[optB88-vdW] LaTe2S [No. 63]: volume = 29.6 Å³/atom